Computed values

Crystal & Case & Theory & Remark & (+2/+1) charge transition level above the a-InGaZnO$_{4}$ VBM [eV] \\
\hline
missing O atom with Se added, near the boundary of amorphous SiO$_{2}$ on amorphous InGaZnO$_{4}$ (model 2) & 1.2 Å deep in a-InGaZnO$_{4}$, measured from interface 1 & TASK & one site in one model; a metastable level in HSE06; includes a wider rearrangement of the stack; its depth differs with its charge; the same calculation in HSE06 missed its lab check & 1.05 \\